{"formula": "the (010) surface of non-polar orthorhombic (Pbcn) Hf0.5Zr0.5O2", "case": "bare, lowest termination found", "xc": "r2SCAN+rVV10", "remark": "not checked against measurements", "surface energy [J/m²]": 1.63}